Relaxed structures from a DFT study of the etch step (*N)SiF3 + COF2(g) → *N(COF) + SiF4(g) (COF2 breaking the last Si-N back bond; once the site has reacted with 2 HF; the site also has a dative bond) on β-Si3N4(0001) with 6.0 NH2 and 6.0 NH per nm²

They can include metastable forms, forms that only their symmetry keeps from distorting, and reference structures, such as a clean host or a free molecule. Many lattices were held, and may come from another functional. Learned potentials proposed many of the starting structures, and made any amorphous part.

A slab (1 C, 5 F, 45 H, 68 N, 1 O and 45 Si atoms), relaxed in r2SCAN+rVV10 with the first 60 atoms held:
165
Lattice="13.1581 0 0 -6.5791 11.3953 0 0 0 25" pbc="T T F"
H 10.91 0.98 6
H 6.86 1.36 6
H 1.97 1.46 6
H 4.33 4.77 6
H 0.28 5.16 6
H 8.55 5.26 6
H -2.25 8.57 6
H 6.86 8.96 6
H 1.97 9.06 6
H 4.55 1.87 6.36
H -0.66 2.73 6.36
H 9.27 3 6.36
H -2.03 5.66 6.36
H 5.92 6.52 6.36
H 2.69 6.8 6.36
H 4.55 9.46 6.36
H -0.66 10.32 6.36
H -3.89 10.6 6.36
N 8.77 0 7.2
Si 10.49 0.21 7.2
Si 7.73 1.38 7.2
Si 1.52 2.21 7.2
N -0.2 2.39 7.2
N 4.61 2.43 7.2
N 8.75 2.78 7.2
N 2.19 3.8 7.2
Si 3.91 4.01 7.2
Si 1.15 5.18 7.2
Si 8.1 6.01 7.2
N -1.97 6.22 7.2
N 6.38 6.19 7.2
N 2.17 6.58 7.2
N 8.768 7.6 7.2
Si -2.67 7.81 7.2
Si 7.73 8.98 7.2
Si 1.52 9.8 7.2
N -0.2 9.99 7.2
N 4.61 10.02 7.2
N -4.41 10.38 7.2
N 4.39 0 8.65
N 10.98 1.02 8.65
N 1.97 1.37 8.65
N 6.78 1.41 8.65
Si 5.06 1.59 8.65
Si -1.15 2.42 8.65
Si 9.25 3.59 8.65
N -2.19 3.8 8.65
N 4.41 4.82 8.65
N 0.2 5.2 8.65
N 8.55 5.17 8.65
Si -1.52 5.39 8.65
Si 5.43 6.22 8.65
Si 2.67 7.38 8.65
N 4.39 7.6 8.65
N -2.17 8.62 8.65
N 1.97 8.97 8.65
N 6.78 9 8.65
Si 5.06 9.19 8.65
Si -1.15 10.02 8.65
Si -3.91 11.18 8.65
N 8.766 0.005 10.133
Si 10.486 0.202 10.101
Si 7.735 1.398 10.104
Si 1.503 2.212 10.092
N -0.222 2.404 10.096
N 4.63 2.424 10.093
N 8.763 2.796 10.098
Si 3.916 4.001 10.115
Si 1.157 5.189 10.123
Si 8.087 6 10.104
N -1.939 6.212 10.102
N 6.36 6.178 10.094
N 2.18 6.59 10.094
N 8.777 7.586 10.131
Si -2.659 7.795 10.105
Si 7.744 8.977 10.099
Si 1.506 9.809 10.1
N -0.216 9.988 10.095
N 4.618 10.017 10.092
N -4.379 10.361 10.085
N 2.196 3.802 10.176
N 1.994 1.322 11.442
Si 5.064 1.581 11.546
Si 2.684 7.413 11.539
Si -3.895 11.17 11.544
N 10.981 1 11.558
N 6.788 1.433 11.559
Si -1.165 2.404 11.553
Si 9.255 3.604 11.56
N 4.401 4.807 11.588
N 0.241 5.208 11.608
N 8.536 5.173 11.558
Si -1.491 5.385 11.569
Si 5.421 6.221 11.552
N 4.398 7.611 11.629
N -2.166 8.602 11.555
N 1.957 8.977 11.552
N 6.805 9.025 11.553
Si 5.09 9.197 11.55
Si -1.154 9.998 11.558
N -2.181 3.799 11.657
N -2.177 11.384 11.656
H 2.111 1.921 12.25
N 4.491 2.443 12.914
N 8.758 2.722 12.938
N -2.058 6.257 12.918
N 6.443 6.266 12.911
N 2.239 6.513 12.91
N -0.152 10.002 12.938
N 4.572 10.057 12.935
N -4.422 10.35 12.94
Si 10.465 0.222 13.023
Si 7.718 1.366 13.017
N -0.186 2.376 12.965
Si 8.131 6.029 13.011
Si -2.687 7.843 13.023
Si 7.726 8.984 13.026
Si 1.539 9.801 13.018
Si 3.965 4.062 13.087
Si 1.141 5.222 13.104
N 8.761 0 13.179
H 0.201 1.459 13.168
N -4.385 7.619 13.185
H 4.228 1.783 13.637
H 9.504 2.694 13.632
N 2.254 3.933 13.573
H -2.465 5.624 13.609
H 2.964 6.544 13.622
H 6.109 6.949 13.594
H 4.184 9.418 13.63
H -0.509 10.66 13.631
H -3.759 10.423 13.707
H -0.702 2.74 13.757
N 6.71 1.32 14.421
H 5.627 5.085 14.378
N 8.661 5.183 14.419
N 0.094 5.373 14.441
H -0.642 6.062 14.373
N -2.217 8.712 14.435
N 6.723 8.895 14.426
N 2.098 8.964 14.419
N 10.858 1.076 14.482
F 2.149 1.333 14.487
H 8.357 4.227 14.541
N 4.639 4.871 14.461
H 6.104 2.114 14.586
H 1.757 8.025 14.574
H -1.233 8.888 14.582
H 6.073 9.651 14.59
H 11.807 1.145 14.82
Si 1.942 2.868 14.832
H 10.248 0.821 15.248
H 7.189 1.062 15.274
H 4.451 4.369 15.321
H 8.605 5.706 15.283
H -2.674 8.417 15.288
H 7.213 8.647 15.275
H 2.071 9.504 15.274
H 0.442 5.266 15.38
F 0.572 2.918 15.62
F 3.011 3.074 16.002
F 4.525 7.559 16.027
F 2.739 6.425 16.299
C 4.021 6.503 16.624
O 4.579 5.797 17.378

A slab (1 C, 5 F, 45 H, 68 N, 1 O and 45 Si atoms), relaxed in r2SCAN+rVV10 with the first 60 atoms held:
165
Lattice="13.1581 0 0 -6.5791 11.3953 0 0 0 25" pbc="T T F"
H 10.91 0.98 6
H 6.86 1.36 6
H 1.97 1.46 6
H 4.33 4.77 6
H 0.28 5.16 6
H 8.55 5.26 6
H -2.25 8.57 6
H 6.86 8.96 6
H 1.97 9.06 6
H 4.55 1.87 6.36
H -0.66 2.73 6.36
H 9.27 3 6.36
H -2.03 5.66 6.36
H 5.92 6.52 6.36
H 2.69 6.8 6.36
H 4.55 9.46 6.36
H -0.66 10.32 6.36
H -3.89 10.6 6.36
N 8.77 0 7.2
Si 10.49 0.21 7.2
Si 7.73 1.38 7.2
Si 1.52 2.21 7.2
N -0.2 2.39 7.2
N 4.61 2.43 7.2
N 8.75 2.78 7.2
N 2.19 3.8 7.2
Si 3.91 4.01 7.2
Si 1.15 5.18 7.2
Si 8.1 6.01 7.2
N -1.97 6.22 7.2
N 6.38 6.19 7.2
N 2.17 6.58 7.2
N 8.768 7.6 7.2
Si -2.67 7.81 7.2
Si 7.73 8.98 7.2
Si 1.52 9.8 7.2
N -0.2 9.99 7.2
N 4.61 10.02 7.2
N -4.41 10.38 7.2
N 4.39 0 8.65
N 10.98 1.02 8.65
N 1.97 1.37 8.65
N 6.78 1.41 8.65
Si 5.06 1.59 8.65
Si -1.15 2.42 8.65
Si 9.25 3.59 8.65
N -2.19 3.8 8.65
N 4.41 4.82 8.65
N 0.2 5.2 8.65
N 8.55 5.17 8.65
Si -1.52 5.39 8.65
Si 5.43 6.22 8.65
Si 2.67 7.38 8.65
N 4.39 7.6 8.65
N -2.17 8.62 8.65
N 1.97 8.97 8.65
N 6.78 9 8.65
Si 5.06 9.19 8.65
Si -1.15 10.02 8.65
Si -3.91 11.18 8.65
N 8.764 0.026 10.132
Si 10.488 0.212 10.104
Si 7.724 1.414 10.111
Si 1.5 2.205 10.097
N -0.219 2.418 10.087
N 4.625 2.418 10.087
N 8.755 2.808 10.102
Si 3.931 3.997 10.137
Si 1.162 5.18 10.123
Si 8.087 5.998 10.103
N -1.925 6.21 10.107
N 6.36 6.194 10.095
N 2.181 6.585 10.093
N 8.78 7.58 10.133
Si -2.656 7.79 10.105
Si 7.741 8.968 10.098
Si 1.511 9.83 10.09
N -0.21 9.984 10.087
N 4.613 10.019 10.091
N -4.377 10.341 10.075
N 2.209 3.801 10.21
N 1.976 1.285 11.424
Si 5.029 1.536 11.525
Si 2.656 7.444 11.516
N 1.967 9.011 11.538
Si -3.899 11.146 11.532
N 10.998 1.009 11.553
N 6.762 1.451 11.564
Si -1.147 2.412 11.564
Si 9.25 3.606 11.569
N 4.478 4.787 11.637
N 0.263 5.197 11.622
N 8.526 5.18 11.564
Si -1.489 5.375 11.574
Si 5.43 6.254 11.558
N 4.375 7.617 11.634
N -2.149 8.581 11.556
N 6.803 9.029 11.555
Si 5.083 9.208 11.553
Si -1.141 9.976 11.551
N -2.18 11.34 11.624
N -2.182 3.8 11.657
H 2.196 1.862 12.227
N 4.225 2.336 12.811
N -0.131 2.432 12.914
N 8.748 2.726 12.942
N -2.059 6.24 12.934
N 6.443 6.338 12.92
N 2.121 6.617 12.907
N -0.145 9.993 12.934
N 4.571 10.07 12.934
Si 10.475 0.246 13.02
Si 7.707 1.368 13.024
Si 8.132 6.058 13.006
Si -2.67 7.842 13.03
Si 7.73 9.001 13.031
Si 1.548 9.819 13.017
N -4.42 10.369 12.955
Si 1.137 5.267 13.134
N 8.77 0.013 13.163
H 0.454 1.652 13.16
Si 4.302 3.98 13.153
N -4.373 7.637 13.182
H 4.139 1.714 13.609
H 9.509 2.657 13.622
H -2.579 5.614 13.558
H 2.77 6.856 13.645
H 6.128 7.048 13.587
H 4.204 9.432 13.64
H -0.514 10.653 13.62
H -0.325 3.062 13.682
H -3.73 10.414 13.702
N 2.683 4.367 14.149
H 6.083 4.982 14.249
N 5.534 4.136 14.334
H -0.837 5.572 14.261
N 10.877 1.138 14.438
N 6.659 1.297 14.384
N 0.008 5.021 14.374
N 8.671 5.203 14.403
N -2.208 8.719 14.435
N 6.72 8.909 14.432
N 2.109 9.013 14.438
F 1.985 1.876 14.509
H 8.365 4.245 14.512
H 11.831 1.402 14.632
H 6.186 2.174 14.591
H -1.225 8.891 14.595
H 6.106 9.697 14.593
H 1.675 8.154 14.742
F 4.03 6.197 15.027
H 7.067 0.917 15.228
H 2.252 9.626 15.229
H 10.394 0.853 15.279
H 5.242 4.02 15.298
H 0.292 4.953 15.337
C 3.048 5.283 15.308
H 8.619 5.714 15.274
H -2.675 8.433 15.286
H 7.225 8.678 15.279
Si 2.562 3.024 15.502
F 2.008 6.121 15.683
F 3.786 2.102 15.985
O 3.342 4.445 16.268
F 1.286 3.077 16.458

A slab (1 C, 5 F, 45 H, 68 N, 1 O and 45 Si atoms), relaxed in r2SCAN+rVV10 with the first 60 atoms held:
165
Lattice="13.1581 0 0 -6.5791 11.3953 0 0 0 25" pbc="T T F"
H 10.91 0.98 6
H 6.86 1.36 6
H 1.97 1.46 6
H 4.33 4.77 6
H 0.28 5.16 6
H 8.55 5.26 6
H -2.25 8.57 6
H 6.86 8.96 6
H 1.97 9.06 6
H 4.55 1.87 6.36
H -0.66 2.73 6.36
H 9.27 3 6.36
H -2.03 5.66 6.36
H 5.92 6.52 6.36
H 2.69 6.8 6.36
H 4.55 9.46 6.36
H -0.66 10.32 6.36
H -3.89 10.6 6.36
N 8.77 0 7.2
Si 10.49 0.21 7.2
Si 7.73 1.38 7.2
Si 1.52 2.21 7.2
N -0.2 2.39 7.2
N 4.61 2.43 7.2
N 8.75 2.78 7.2
N 2.19 3.8 7.2
Si 3.91 4.01 7.2
Si 1.15 5.18 7.2
Si 8.1 6.01 7.2
N -1.97 6.22 7.2
N 6.38 6.19 7.2
N 2.17 6.58 7.2
N 8.768 7.6 7.2
Si -2.67 7.81 7.2
Si 7.73 8.98 7.2
Si 1.52 9.8 7.2
N -0.2 9.99 7.2
N 4.61 10.02 7.2
N -4.41 10.38 7.2
N 4.39 0 8.65
N 10.98 1.02 8.65
N 1.97 1.37 8.65
N 6.78 1.41 8.65
Si 5.06 1.59 8.65
Si -1.15 2.42 8.65
Si 9.25 3.59 8.65
N -2.19 3.8 8.65
N 4.41 4.82 8.65
N 0.2 5.2 8.65
N 8.55 5.17 8.65
Si -1.52 5.39 8.65
Si 5.43 6.22 8.65
Si 2.67 7.38 8.65
N 4.39 7.6 8.65
N -2.17 8.62 8.65
N 1.97 8.97 8.65
N 6.78 9 8.65
Si 5.06 9.19 8.65
Si -1.15 10.02 8.65
Si -3.91 11.18 8.65
N 8.768 0.002 10.13
Si 10.488 0.201 10.101
Si 7.74 1.396 10.101
Si 1.498 2.21 10.097
N -0.224 2.398 10.092
N 4.632 2.425 10.087
N 8.76 2.798 10.097
Si 3.917 4.001 10.118
Si 1.156 5.188 10.125
Si 8.085 6.002 10.103
N -1.934 6.218 10.101
N 6.358 6.179 10.094
N 2.18 6.589 10.095
N 8.775 7.589 10.133
Si -2.66 7.797 10.104
Si 7.741 8.982 10.103
Si 1.507 9.807 10.101
N -0.215 9.986 10.093
N 4.617 10.015 10.091
N -4.383 10.368 10.091
N 2.195 3.801 10.188
N 2.007 1.333 11.456
Si 5.077 1.577 11.53
Si 2.681 7.409 11.542
Si -3.889 11.175 11.549
N 10.979 1.003 11.551
N 6.795 1.425 11.553
Si -1.172 2.409 11.553
Si 9.249 3.607 11.56
N -2.189 3.806 11.646
N 4.397 4.808 11.593
N 0.243 5.211 11.615
N 8.535 5.18 11.558
Si -1.495 5.386 11.568
Si 5.418 6.224 11.554
N 4.394 7.612 11.631
N -2.167 8.607 11.554
N 1.952 8.97 11.555
N 6.804 9.04 11.559
Si 5.085 9.201 11.554
Si -1.148 9.998 11.557
N -2.171 11.383 11.653
H 2.242 1.954 12.225
N -0.226 2.428 12.942
N 4.498 2.447 12.877
N 8.753 2.726 12.939
N -2.064 6.261 12.918
N 6.45 6.282 12.903
N 2.241 6.497 12.916
N -0.15 10 12.942
N 4.561 10.061 12.933
Si 10.469 0.236 13.022
Si 7.72 1.365 13.017
Si 8.133 6.045 13.007
Si -2.687 7.85 13.021
Si 7.722 9.004 13.035
Si 1.543 9.8 13.022
N -4.413 10.376 12.967
Si 4.007 4.058 13.105
Si 1.13 5.223 13.118
H 0.478 1.744 13.153
N -4.386 7.638 13.186
N 2.183 11.393 13.181
H 4.258 1.817 13.628
H 9.513 2.66 13.62
H -2.5 5.629 13.594
H 2.987 6.511 13.608
H 6.105 6.95 13.594
H 4.173 9.424 13.629
H -0.503 10.672 13.624
H -0.414 3.094 13.674
N 2.277 3.933 13.669
H -3.68 10.34 13.675
H -0.69 6.004 14.345
N 6.695 1.32 14.409
N 4.665 4.89 14.441
H 5.643 5.134 14.446
N 8.671 5.2 14.412
N 0.058 5.329 14.438
N -2.225 8.734 14.43
N 6.713 8.916 14.437
N 2.106 8.959 14.422
N 10.858 1.124 14.45
H 8.401 4.232 14.522
H 11.81 1.418 14.607
H 6.106 2.124 14.587
H 1.768 8.019 14.577
H -1.242 8.917 14.579
H 6.081 9.694 14.574
C 2.159 3.408 14.934
H 10.434 0.764 15.296
H 7.145 1.021 15.264
O 3.096 2.435 15.255
F 0.936 2.855 15.265
H 8.62 5.713 15.281
H -2.683 8.438 15.282
H 7.24 8.745 15.285
H 2.081 9.499 15.277
H 4.261 4.792 15.357
H 0.423 5.27 15.375
F 2.293 4.385 15.964
F 1.91 0.217 16.104
Si 2.934 1.349 16.448
F 4.347 0.695 16.614
F 2.512 2.008 17.802

A slab (1 C, 5 F, 45 H, 68 N, 1 O and 45 Si atoms), relaxed in r2SCAN+rVV10 with the first 60 atoms held:
165
Lattice="13.1581 0 0 -6.5791 11.3953 0 0 0 25" pbc="T T F"
H 10.91 0.98 6
H 6.86 1.36 6
H 1.97 1.46 6
H 4.33 4.77 6
H 0.28 5.16 6
H 8.55 5.26 6
H -2.25 8.57 6
H 6.86 8.96 6
H 1.97 9.06 6
H 4.55 1.87 6.36
H -0.66 2.73 6.36
H 9.27 3 6.36
H -2.03 5.66 6.36
H 5.92 6.52 6.36
H 2.69 6.8 6.36
H 4.55 9.46 6.36
H -0.66 10.32 6.36
H -3.89 10.6 6.36
N 8.77 0 7.2
Si 10.49 0.21 7.2
Si 7.73 1.38 7.2
Si 1.52 2.21 7.2
N -0.2 2.39 7.2
N 4.61 2.43 7.2
N 8.75 2.78 7.2
N 2.19 3.8 7.2
Si 3.91 4.01 7.2
Si 1.15 5.18 7.2
Si 8.1 6.01 7.2
N -1.97 6.22 7.2
N 6.38 6.19 7.2
N 2.17 6.58 7.2
N 8.768 7.6 7.2
Si -2.67 7.81 7.2
Si 7.73 8.98 7.2
Si 1.52 9.8 7.2
N -0.2 9.99 7.2
N 4.61 10.02 7.2
N -4.41 10.38 7.2
N 4.39 0 8.65
N 10.98 1.02 8.65
N 1.97 1.37 8.65
N 6.78 1.41 8.65
Si 5.06 1.59 8.65
Si -1.15 2.42 8.65
Si 9.25 3.59 8.65
N -2.19 3.8 8.65
N 4.41 4.82 8.65
N 0.2 5.2 8.65
N 8.55 5.17 8.65
Si -1.52 5.39 8.65
Si 5.43 6.22 8.65
Si 2.67 7.38 8.65
N 4.39 7.6 8.65
N -2.17 8.62 8.65
N 1.97 8.97 8.65
N 6.78 9 8.65
Si 5.06 9.19 8.65
Si -1.15 10.02 8.65
Si -3.91 11.18 8.65
N 8.768 0.002 10.131
Si 10.488 0.201 10.1
Si 7.739 1.396 10.1
Si 1.498 2.211 10.096
N -0.224 2.399 10.091
N 4.631 2.425 10.085
N 8.76 2.799 10.097
Si 3.918 4.001 10.118
Si 1.156 5.189 10.126
Si 8.086 6.003 10.103
N -1.933 6.218 10.101
N 6.358 6.179 10.094
N 2.18 6.589 10.095
N -4.383 7.59 10.132
Si -2.66 7.798 10.105
Si 7.742 8.982 10.103
Si 1.507 9.807 10.101
N -0.215 9.986 10.094
N 4.618 10.015 10.092
N -4.383 10.368 10.092
N 2.195 3.802 10.188
N 2.003 1.333 11.454
Si 5.074 1.577 11.528
Si 2.682 7.41 11.542
N 10.979 1.004 11.551
N 6.794 1.426 11.553
Si -1.173 2.409 11.55
Si 9.25 3.61 11.559
N -2.189 3.807 11.644
N 4.399 4.806 11.593
N 0.243 5.213 11.616
N 8.537 5.183 11.557
Si -1.494 5.387 11.568
Si 5.419 6.223 11.555
N 4.396 7.613 11.632
N -2.167 8.608 11.555
N 1.952 8.972 11.556
N 6.806 9.042 11.561
Si 5.086 9.202 11.555
Si -1.149 9.999 11.558
Si -3.891 11.176 11.551
N -2.173 11.384 11.653
H 2.211 1.95 12.233
N -0.218 2.438 12.933
N 4.494 2.445 12.874
N 8.754 2.729 12.937
N -2.06 6.263 12.919
N 6.451 6.28 12.903
N 2.243 6.493 12.913
N -0.149 10.005 12.942
N 4.561 10.063 12.933
Si 10.469 0.237 13.022
Si 7.721 1.368 13.014
Si 8.135 6.047 13.007
Si -2.684 7.85 13.024
Si 7.724 9.007 13.036
Si 1.543 9.803 13.022
N -4.421 10.388 12.975
Si 4.005 4.055 13.105
Si 1.128 5.223 13.12
N 8.762 0.001 13.183
H 0.445 1.721 13.173
N -4.384 7.641 13.185
H 4.22 1.805 13.607
H 9.51 2.672 13.622
H -2.484 5.632 13.602
H 2.983 6.518 13.611
H 6.108 6.956 13.588
H 4.172 9.425 13.628
H -0.503 10.673 13.627
H -0.45 3.071 13.681
N 2.275 3.933 13.672
H -3.69 10.365 13.686
N 6.697 1.341 14.412
N 4.668 4.868 14.445
N 8.672 5.205 14.414
N 0.069 5.348 14.447
H -0.665 6.039 14.369
N -2.224 8.731 14.43
N 6.711 8.906 14.433
N 2.106 8.96 14.421
N 10.86 1.121 14.453
H 8.389 4.242 14.534
H 5.638 5.139 14.454
H 11.814 1.392 14.636
H 6.132 2.169 14.562
H 1.761 8.022 14.578
H -1.249 8.937 14.59
H 6.069 9.673 14.586
C 2.14 3.363 14.912
O 3.023 2.329 15.184
F 0.906 2.888 15.244
H 10.407 0.778 15.29
H 7.178 1.091 15.267
H 4.227 4.859 15.349
H 8.629 5.722 15.281
H -2.705 8.487 15.285
H 7.212 8.685 15.284
H 2.082 9.501 15.276
H 0.431 5.257 15.384
F 2.352 4.305 16.001
F 4.094 0.433 16.493
Si 3.515 1.877 16.66
F 4.661 2.8 17.199
F 2.359 1.842 17.712

A slab (1 C, 5 F, 45 H, 68 N, 1 O and 45 Si atoms), relaxed in r2SCAN+rVV10 with the first 60 atoms held:
165
Lattice="13.1581 0 0 -6.5791 11.3953 0 0 0 25" pbc="T T F"
H 10.91 0.98 6
H 6.86 1.36 6
H 1.97 1.46 6
H 4.33 4.77 6
H 0.28 5.16 6
H 8.55 5.26 6
H -2.25 8.57 6
H 6.86 8.96 6
H 1.97 9.06 6
H 4.55 1.87 6.36
H -0.66 2.73 6.36
H 9.27 3 6.36
H -2.03 5.66 6.36
H 5.92 6.52 6.36
H 2.69 6.8 6.36
H 4.55 9.46 6.36
H -0.66 10.32 6.36
H -3.89 10.6 6.36
N 8.77 0 7.2
Si 10.49 0.21 7.2
Si 7.73 1.38 7.2
Si 1.52 2.21 7.2
N -0.2 2.39 7.2
N 4.61 2.43 7.2
N 8.75 2.78 7.2
N 2.19 3.8 7.2
Si 3.91 4.01 7.2
Si 1.15 5.18 7.2
Si 8.1 6.01 7.2
N -1.97 6.22 7.2
N 6.38 6.19 7.2
N 2.17 6.58 7.2
N 8.768 7.6 7.2
Si -2.67 7.81 7.2
Si 7.73 8.98 7.2
Si 1.52 9.8 7.2
N -0.2 9.99 7.2
N 4.61 10.02 7.2
N -4.41 10.38 7.2
N 4.39 0 8.65
N 10.98 1.02 8.65
N 1.97 1.37 8.65
N 6.78 1.41 8.65
Si 5.06 1.59 8.65
Si -1.15 2.42 8.65
Si 9.25 3.59 8.65
N -2.19 3.8 8.65
N 4.41 4.82 8.65
N 0.2 5.2 8.65
N 8.55 5.17 8.65
Si -1.52 5.39 8.65
Si 5.43 6.22 8.65
Si 2.67 7.38 8.65
N 4.39 7.6 8.65
N -2.17 8.62 8.65
N 1.97 8.97 8.65
N 6.78 9 8.65
Si 5.06 9.19 8.65
Si -1.15 10.02 8.65
Si -3.91 11.18 8.65
N 8.767 0.001 10.128
Si 10.485 0.2 10.1
Si 7.74 1.396 10.101
Si 1.502 2.212 10.094
N -0.221 2.403 10.095
N 4.631 2.426 10.086
N 8.762 2.797 10.099
Si 3.916 4.001 10.112
Si 1.156 5.193 10.124
Si 8.089 6.001 10.105
N -1.945 6.216 10.096
N 6.36 6.178 10.096
N 2.182 6.59 10.095
N 8.774 7.587 10.123
Si -2.664 7.8 10.107
Si 7.742 8.975 10.101
Si 1.503 9.807 10.101
N -0.218 9.983 10.097
N 4.619 10.016 10.092
N -4.383 10.365 10.095
N 2.194 3.804 10.191
N 2.013 1.333 11.445
Si 5.08 1.573 11.527
Si -1.174 2.403 11.547
Si 2.694 7.417 11.535
N 10.975 1.001 11.554
N 6.797 1.425 11.552
Si 9.244 3.608 11.563
N 4.397 4.816 11.581
N 0.227 5.226 11.607
N 8.533 5.18 11.56
Si -1.516 5.389 11.563
Si 5.428 6.227 11.558
N 4.403 7.615 11.631
N -2.183 8.607 11.558
N 1.958 8.974 11.552
N 6.805 9.018 11.554
Si 5.094 9.201 11.551
Si -1.157 9.99 11.563
Si -3.891 11.17 11.554
N -2.188 3.799 11.653
N -2.173 11.384 11.658
H 2.196 1.933 12.237
N -0.18 2.394 12.94
N 4.512 2.459 12.873
N 8.742 2.729 12.939
N 6.429 6.232 12.934
N -2.059 6.267 12.906
N 2.255 6.498 12.898
N -0.147 10 12.939
N 4.579 10.062 12.933
Si 10.466 0.225 13.023
Si 7.717 1.364 13.023
Si 8.129 6.035 13.022
Si -2.696 7.845 13.045
Si 7.714 8.998 13.04
Si 1.544 9.8 13.021
N -4.466 10.397 12.966
H 0.271 1.502 13.121
Si 4.011 4.059 13.073
Si 1.068 5.314 13.111
N -4.4 7.634 13.164
N 2.184 11.394 13.175
H 4.296 1.822 13.627
N 2.207 3.944 13.594
H -2.398 5.644 13.638
H 2.954 6.549 13.636
H 6.098 6.919 13.615
H 4.204 9.423 13.635
H -0.507 10.662 13.628
H -0.708 2.699 13.748
H 9.46 2.749 13.66
H -3.994 10.686 13.819
N 6.709 1.304 14.411
N 8.674 5.211 14.429
N 6.716 8.887 14.441
N 2.109 8.96 14.42
N 10.881 1.075 14.477
C 1.954 3.066 14.512
N 4.504 4.869 14.49
N 0.093 5.514 14.48
H -0.604 6.245 14.472
N -2.158 8.523 14.518
H -1.209 8.871 14.539
H 8.322 4.286 14.629
H 5.477 5.134 14.561
H 1.73 8.04 14.603
H 6.073 9.643 14.627
H 6.119 2.082 14.662
H 11.83 1.044 14.824
O 2.633 2.02 14.779
H -2.757 9.144 15.044
H 7.076 0.87 15.247
H 10.247 0.865 15.239
F 0.888 3.183 15.292
H 8.76 5.773 15.266
H 7.221 8.631 15.281
H 2.103 9.513 15.268
H 4.129 4.548 15.376
H 0.437 5.309 15.403
F -3.293 11.39 15.648
Si 3.221 1.48 16.379
F 4.795 1.448 16.682
F 3.131 3.078 16.813
F 2.182 1.007 17.486

A slab (1 C, 5 F, 45 H, 68 N, 1 O and 45 Si atoms), relaxed in r2SCAN+rVV10 with the first 60 atoms held:
165
Lattice="13.1581 0 0 -6.5791 11.3953 0 0 0 25" pbc="T T F"
H 10.91 0.98 6
H 6.86 1.36 6
H 1.97 1.46 6
H 4.33 4.77 6
H 0.28 5.16 6
H 8.55 5.26 6
H -2.25 8.57 6
H 6.86 8.96 6
H 1.97 9.06 6
H 4.55 1.87 6.36
H -0.66 2.73 6.36
H 9.27 3 6.36
H -2.03 5.66 6.36
H 5.92 6.52 6.36
H 2.69 6.8 6.36
H 4.55 9.46 6.36
H -0.66 10.32 6.36
H -3.89 10.6 6.36
N 8.77 0 7.2
Si 10.49 0.21 7.2
Si 7.73 1.38 7.2
Si 1.52 2.21 7.2
N -0.2 2.39 7.2
N 4.61 2.43 7.2
N 8.75 2.78 7.2
N 2.19 3.8 7.2
Si 3.91 4.01 7.2
Si 1.15 5.18 7.2
Si 8.1 6.01 7.2
N -1.97 6.22 7.2
N 6.38 6.19 7.2
N 2.17 6.58 7.2
N 8.768 7.6 7.2
Si -2.67 7.81 7.2
Si 7.73 8.98 7.2
Si 1.52 9.8 7.2
N -0.2 9.99 7.2
N 4.61 10.02 7.2
N -4.41 10.38 7.2
N 4.39 0 8.65
N 10.98 1.02 8.65
N 1.97 1.37 8.65
N 6.78 1.41 8.65
Si 5.06 1.59 8.65
Si -1.15 2.42 8.65
Si 9.25 3.59 8.65
N -2.19 3.8 8.65
N 4.41 4.82 8.65
N 0.2 5.2 8.65
N 8.55 5.17 8.65
Si -1.52 5.39 8.65
Si 5.43 6.22 8.65
Si 2.67 7.38 8.65
N 4.39 7.6 8.65
N -2.17 8.62 8.65
N 1.97 8.97 8.65
N 6.78 9 8.65
Si 5.06 9.19 8.65
Si -1.15 10.02 8.65
Si -3.91 11.18 8.65
N 8.777 0.009 10.133
Si 10.499 0.203 10.112
Si 7.738 1.396 10.104
Si 1.518 2.217 10.088
N -0.213 2.405 10.103
N 4.632 2.417 10.096
N 8.771 2.794 10.101
N 2.2 3.806 10.131
Si 3.923 3.996 10.11
Si 1.166 5.186 10.081
Si 8.083 6.002 10.103
N -1.964 6.213 10.092
N 6.354 6.173 10.104
N 2.174 6.596 10.102
N 8.771 7.589 10.117
Si -2.67 7.802 10.105
Si 7.737 8.974 10.101
Si 1.509 9.814 10.1
N -0.215 9.988 10.096
N 4.621 10.01 10.101
N -4.393 10.369 10.097
N 2.019 1.353 11.453
N 0.206 5.193 11.523
N 11.006 1.005 11.579
N 6.794 1.428 11.556
Si 5.07 1.575 11.558
Si -1.147 2.417 11.558
Si 9.251 3.603 11.564
N 4.384 4.793 11.58
N 8.555 5.18 11.552
Si -1.514 5.398 11.551
Si 5.411 6.189 11.572
Si 2.662 7.42 11.559
N -2.17 8.595 11.558
N 1.964 8.99 11.553
N 6.798 8.987 11.552
Si 5.085 9.173 11.558
Si -1.156 9.989 11.563
Si -3.898 11.182 11.552
N -2.177 3.798 11.688
N 4.381 7.587 11.662
N -2.178 11.378 11.658
H 2.233 1.99 12.22
N 4.532 2.426 12.94
N 8.741 2.731 12.941
Si 1.18 5.168 12.923
N 6.439 6.199 12.936
N -1.982 6.257 12.945
N -0.148 9.993 12.942
N 4.591 10.049 12.941
N -4.482 10.381 12.944
Si 10.467 0.201 13.033
H 0.335 1.415 12.962
Si 7.713 1.364 13.02
N -0.167 2.306 13.041
Si 8.135 6.025 13.011
N 2.115 6.581 12.961
Si 7.723 8.967 13.026
Si 1.542 9.807 13.024
Si 3.889 4.008 13.06
N -4.373 7.614 13.143
Si -2.664 7.832 13.051
N 8.764 0.007 13.159
N 2.187 3.846 13.259
H 4.134 1.791 13.627
H -2.457 5.65 13.617
H 2.896 6.477 13.615
H 6.084 6.844 13.644
H 4.21 9.416 13.645
H -0.509 10.639 13.643
H -0.908 2.159 13.735
H 9.444 2.78 13.672
H -4.082 10.723 13.811
H -0.796 4.733 14.3
N 6.723 1.29 14.427
N 0.213 4.786 14.391
N 4.377 4.915 14.438
N 8.726 5.209 14.419
N 6.743 8.857 14.442
N 2.136 9.013 14.435
N 10.887 1.014 14.504
F 2.005 1.641 14.545
N -2.175 8.522 14.532
H 6.05 2.026 14.593
Si 1.24 3.124 14.594
H 8.325 4.31 14.647
H 5.36 5.083 14.597
H 1.825 8.075 14.635
H -1.21 8.807 14.611
H 6.11 9.62 14.635
H 11.772 0.899 14.982
H -2.776 9.176 15.011
H 10.146 1.059 15.19
H 0.404 5.385 15.191
H 8.792 5.8 15.239
H 7.169 0.986 15.281
H 3.881 4.661 15.285
H 7.264 8.608 15.274
H 2.163 9.584 15.269
F 0.048 2.52 15.577
F 2.098 3.746 15.86
O -3.666 10.836 16.12
F -5.801 11.294 16.496
C 2.071 0.127 16.579
F 2.26 1.184 17.319
